Calculated properties

compound, space group, system, functional, shortest Al–Al distance [Å]
AlB17Nb9, Cm, middle dopant pair, r2SCAN, 3.010